Q: What does HSE give for N at an interstitial site next to a Ti-for-Hf substitution (Nᵢ–Ti_Hf) in baddeleyite-type hafnium oxide (net spin 0 μB at charge -1 and 1 μB at charge -2, in a metastable form at charge -2) (remark: one charge is never the lowest (negative U))?
A: The transition level above valence band (-1/-2) is 4.21 eV and the transition level below conduction band (-1/-2) is 1.51 eV.

Task: estimate the HSEsol result for a Zr-for-In substitution next to a Zn-for-In substitution (Zr_In–Zn_In) in bixbyite indium oxide in Ia3̄, #206 (in its lowest form at each charge) (remark: the pair may not be bound; not checked against measurements).
Answer: transition level above valence band (+2/+1) 0.09 eV, pressure coefficient of the transition level's height above the valence band (+2/+1) -11 meV/GPa and pressure coefficient of the transition level's depth below the conduction band (+2/+1) 46 meV/GPa

Task: estimate the r²SCAN result for a Ge-for-Y substitution next to a Ge-for-Y substitution (Ge_Y–Ge_Y) in cubic yttrium oxide (in its lowest form at each charge) (remark: not checked against measurements).
Answer: transition level above valence band (0/-2) 3.35 eV, pressure coefficient of the transition level's height above the valence band (0/-2) 46 meV/GPa and pressure coefficient of the transition level's depth below the conduction band (0/-2) -19 meV/GPa

Q: What does HISS give for a native O interstitial next to H at an interstitial site (Oᵢ–Hᵢ) in beta-gallium oxide (net spin 0 μB at charge +1 and 1 μB at charge 0) (remark: one charge is never the lowest (negative U); this method missed its lab check)?
A: The transition level above valence band (+1/0) is 3.84 eV and the transition level below conduction band (+1/0) is 1.55 eV.

Task: estimate the DD-r2SCAN result for a N-for-C substitution next to a Mg-for-Si substitution (N_C–Mg_Si) in 4H-silicon carbide (in its lowest form at each charge) (remark: not checked against measurements).
Answer: transition level above valence band (0/-1) 0.91 eV, pressure coefficient of the transition level's height above the valence band (0/-1) 1 meV/GPa and pressure coefficient of the transition level's depth below the conduction band (0/-1) 2 meV/GPa

Q: What does PBEsol on r2SCAN geometries give for an interstitial Co in organosilicate glass (SiCOH), CH3/Si = 1/3 (mean over cells' lowest sites) (remark: not checked against measurements; the glass is a bond-switching model)?
A: The transition level above valence band (+2/+1) is 1.07 eV, the transition level above valence band (+1/0) is 3.63 eV and the transition level above valence band (0/-1) is 4.20 eV.

Q: What does DD-r2SCAN give for Rh on Zn's site in wurtzite ZnO in P63mc (in its lowest form at each charge) (remark: not checked against measurements)?
A: The transition level above valence band (+1/0) is 1.57 eV, the pressure coefficient of the transition level's height above the valence band (+1/0) is -13 meV/GPa and the pressure coefficient of the transition level's depth below the conduction band (+1/0) is 29 meV/GPa.

Q: What does r²SCAN give for an extra Ni atom in amorphous GeSe (mean over cells' lowest sites) (remark: not checked against measurements; a learned potential made the glass; charge or spin leaves the guest in some cells)?
A: The transition level above valence band (+2/+1) is 0.16 eV and the transition level above valence band (+1/0) is 0.34 eV.

Task: estimate the r²SCAN result for a Zn-for-Al substitution next to a F-for-O substitution (Zn_Al–F_O) in alpha-alumina (in its lowest form at each charge) (remark: its two charges lie on unlike sites or axes; not checked against measurements).
Answer: transition level above valence band (0/-2) 6.71 eV, pressure coefficient of the transition level's height above the valence band (0/-2) 19 meV/GPa and pressure coefficient of the transition level's depth below the conduction band (0/-2) 31 meV/GPa

Task: estimate the r2SCAN with HSE06 band edges result for a H-for-P substitution (H_P) in ordered Ga₀.₂₅Al₀.₇₅P in P4̄3m, #215 (an ordered alloy) (remark: a charge may not be stable).
Answer: transition level above valence band (0/-1) 2.12 eV, transition level below conduction band (0/-1) 0.18 eV, transition level above valence band (-1/-2) 2.29 eV and transition level below conduction band (-1/-2) 0.02 eV

Q: What does DD-RSH-CAM give for an Ir-for-B substitution (Ir_B) in boron nitride in F4̄3m, #216 (remark: spin-orbit coupling matters here, and is left out; less sure for a partly filled d or f shell)?
A: The transition level above valence band (+2/+1) is 2.00 eV, the transition level below conduction band (+2/+1) is 4.54 eV, the transition level above valence band (+1/0) is 3.19 eV, the transition level below conduction band (+1/0) is 3.35 eV, the transition level above valence band (0/-1) is 4.12 eV and the transition level below conduction band (0/-1) is 2.42 eV.

Q: What does r2SCAN with HSE06 band edges give for a Na-for-Si substitution (Na_Si) in hafnium silicate in I4₁/amd, #141 (remark: the host's gap may be too narrow; the carriers probably lie mostly on the host's atoms)?
A: The transition level above valence band (0/-2) is 2.44 eV and the transition level below conduction band (0/-2) is 4.81 eV.

Task: estimate the HSE result for a N vacancy next to a Fe-for-Ga substitution (V_N–Fe_Ga) in gallium nitride (net spin 5 μB at charge +3 and 4 μB at charge +2, in a metastable form at charge +2).
Answer: transition level above valence band (+3/+2) 0.25 eV and transition level below conduction band (+3/+2) 2.96 eV

Task: estimate the HISS result for a Ni-for-Ti substitution (Ni_Ti) in anatase titanium dioxide in I4₁/amd, #141 (net spin 1 μB at charge -1 and 2 μB at charge -2) (remark: this method missed its lab check).
Answer: transition level above valence band (-1/-2) 1.84 eV and transition level below conduction band (-1/-2) 2.62 eV

Q: What does HSE give for an Y-for-Zr substitution next to a N-for-O substitution (Y_Zr–N_O) in zircon (ZrSiO₄) (in its lowest form at each charge) (remark: the pair may not be bound; not checked against measurements)?
A: The transition level above valence band (-1/-2) is 2.98 eV, the pressure coefficient of the transition level's height above the valence band (-1/-2) is 9 meV/GPa and the pressure coefficient of the transition level's depth below the conduction band (-1/-2) is 18 meV/GPa.

Task: estimate the HSE result for a Bi-for-S substitution (Bi_S) in stibnite antimony trisulfide in Pnma, #62 (on the 4c site with 3 Sb neighbours at a mean 2.75 Å) (remark: spin-orbit coupling matters here, and is left out; a charge may not be stable; an unsure finite-size correction; not checked against measurements).
Answer: transition level above valence band (+7/+5) 0.10 eV and transition level below conduction band (+7/+5) 1.74 eV

Task: estimate the DD-RSH-CAM result for N at an interstitial site (Nᵢ) in orthorhombic germanium selenide (remark: a lower state may be missing; this method missed its lab check).
Answer: transition level above valence band (+1/-1) 0.24 eV

Q: What does r2SCAN+rVV10 with HSE06 band edges give for an Au-for-Ge substitution (Au_Ge) in cristobalite-like germanium diselenide in I4̄2d, #122 (remark: spin-orbit coupling matters here, and is left out; less sure for a partly filled d or f shell)?
A: The transition level above valence band (+1/0) is 0.37 eV, the transition level below conduction band (+1/0) is 2.00 eV, the transition level above valence band (0/-1) is 0.69 eV, the transition level below conduction band (0/-1) is 1.68 eV, the transition level above valence band (-1/-2) is 1.74 eV and the transition level below conduction band (-1/-2) is 0.64 eV.

Q: What does G0W0@r2SCAN + r2SCAN+rVV10 relaxation energies give for Pd at an interstitial site (Pdᵢ) in 3R-molybdenum disulfide (remark: not converged with the cell's size; a lower state may be missing; less sure for a partly filled d or f shell; a charge may not be stable; not checked against measurements)?
A: The transition level above valence band (+1/0) is -0.10 eV.

Task: estimate the DD-r2SCAN result for S on Si's site next to Se on Si's site in diamond cubic Si in Fd-3m (net spin 0 μB at charge +2 and 1 μB at charge +1).
Answer: transition level above valence band (+2/+1) 0.71 eV and transition level below conduction band (+2/+1) 0.44 eV

Q: What does r2SCAN with HSE06 band edges give for a B-for-P substitution (B_P) in ordered In₀.₂₅Al₀.₇₅P in P4̄3m, #215 (an ordered alloy) (remark: the host's gap may be too narrow)?
A: The transition level above valence band (+1/0) is 0.16 eV, the transition level below conduction band (+1/0) is 2.25 eV, the transition level above valence band (0/-1) is 0.71 eV, the transition level below conduction band (0/-1) is 1.70 eV, the transition level above valence band (-1/-2) is 1.27 eV and the transition level below conduction band (-1/-2) is 1.14 eV.

Task: estimate the r2SCAN with HSE06 band edges result for a Cr-for-Al substitution (Cr_Al) in YAG (YAG) (on the 16a site with 6 O neighbours at a mean 1.92 Å) (remark: less sure for a partly filled d or f shell; a charge may not be stable; an unsure finite-size correction; the carriers may be the host's own; the host's gap may be too narrow; this method missed its lab check).
Answer: transition level above valence band (+3/+2) 0.05 eV and transition level below conduction band (+3/+2) 6.20 eV

Q: What does HISS give for H at an interstitial site next to a Ge-for-Si substitution (Hᵢ–Ge_Si) in β-silicon nitride (net spin 1 μB at charge 0 and 0 μB at charge -1) (remark: it has rearranged away from the named sites; one charge is never the lowest (negative U); this method missed its lab check)?
A: The transition level above valence band (0/-1) is 2.94 eV and the transition level below conduction band (0/-1) is 3.69 eV.

Task: estimate the DD-RSH-CAM result for B on Mg's site in Mg3CdTe4 in P-43m (an ordered alloy) (remark: spin-orbit coupling matters here, and is left out; this method missed its lab check).
Answer: transition level above valence band (+1/-1) 2.69 eV and transition level below conduction band (+1/-1) 0.67 eV